Calculated properties

Q: What does DFT (PBEsol) give for VCo3 (space group Pm-3m)?
A: The magnetic moment per atom is 0.00 μB per atom.